Calculated properties

clean Si(001)-(2×1) terraces separated by rebonded SB steps, reaction AsH2C(CH3)3(g) → AsHC(CH3)3* + H* (dissociative adsorption) at the two atoms of the upper terrace's last dimer (bare Si and bare Si), 4.73 nm² surface cell by transition-state theory on r2SCAN+rVV10 (remark: this method missed its lab check on barriers; a bare dimer is flat rather than buckled in some state; other bonds change too; the steps were kept buckled, though a level form with spins is lower in some methods) => log k (base 10, s⁻¹) referenced to the adsorbed state, T = 400 °C 6.7, log k (base 10, s⁻¹) referenced to the adsorbed state, T = 600 °C 8.1, log k (base 10, s⁻¹) referenced to the adsorbed state, T = 800 °C 8.9, log k (base 10, s⁻¹) referenced to the adsorbed state, T = 1000 °C 9.5